DFT results

Mg2Pb (P-3m1); PBEsol+D3(BJ); electronic density of states near the Fermi level (within about 0.2 eV): 0.333 states/eV per atom
TiPbS2Se2 (P3m1); LDA; electronic density of states near the Fermi level (within about 0.2 eV): 0.330 states/eV per atom
CoCuAl3 (I4mm), +1% (001) biaxial strain; PBE; electronic density of states near the Fermi level (within about 0.2 eV): 0.380 states/eV per atom; elastic strain energy: 1.168 meV per atom; average in-plane stress (tensile positive): 1.345 GPa
TiPtCuAl3 (Amm2), external pressure of 6 GPa; PBE+SOC; electronic density of states near the Fermi level (within about 0.2 eV): 0.458 states/eV per atom
Eu2ZnSe3 (I4/mmm); r²SCAN (remark: doubtful); electronic density of states near the Fermi level (within about 0.2 eV): 0.934 states/eV per atom; spin polarisation in the vicinity of the Fermi level: 88.80 %
BaCaNb2O6 (P4/mmm), -3% (001) biaxial strain, out-of-plane dimension fixed; PBEsol; electronic density of states near the Fermi level (within about 0.2 eV): 0.235 states/eV per atom; elastic strain energy: 37.93 meV per atom; average in-plane stress (tensile positive): -16.68 GPa
LaZn2 (P6/mmm), strained +2.25% in shear between [1-100] and [0001]; PBE+D3(BJ); electronic density of states near the Fermi level (within about 0.2 eV): 0.827 states/eV per atom; ⟨vF⟩: 4.004 10⁵ m/s
WSiC2 (P3m1), -2.4% (10-10) biaxial strain; PBE; electronic density of states near the Fermi level (within about 0.2 eV): 0.359 states/eV per atom; elastic strain energy: 20.86 meV per atom; average in-plane stress (tensile positive): -11.75 GPa
TlCuAl2O4 (P-6m2); LAK; electronic density of states near the Fermi level (within about 0.2 eV): 0.128 states/eV per atom; spin polarisation in the vicinity of the Fermi level: -65.44 %; maximum local spin moment: 0.199 Bohr magnetons
CuCdInO3 (P3m1), external pressure of 10 GPa; PBEsol; electronic density of states near the Fermi level (within about 0.2 eV): 0.291 states/eV per atom
SrTaNb2O6 (Amm2); MS2 (remark: doubtful); electronic density of states near the Fermi level (within about 0.2 eV): 0.309 states/eV per atom
HfWSi4 (Amm2); vdW-DF-cx; electronic density of states near the Fermi level (within about 0.2 eV): 0.453 states/eV per atom
FeSe (iron monoselenide), 2D sheet; PBEsol+SOC (remark: doubtful); electronic density of states near the Fermi level (within about 0.2 eV): 0.697 states/eV per atom
rock salt lanthanum monoarsenide (Fm-3m); PBEsol+SOC (remark: doubtful); electronic density of states near the Fermi level (within about 0.2 eV): 0.116 states/eV per atom
Co2NiSi6 (P-3m1); r2SCAN+rVV10; electronic density of states near the Fermi level (within about 0.2 eV): 0.206 states/eV per atom
MgPb3 (Pm-3m), in the unit cell of MgIn3; PBEsol; electronic density of states near the Fermi level (within about 0.2 eV): 0.344 states/eV per atom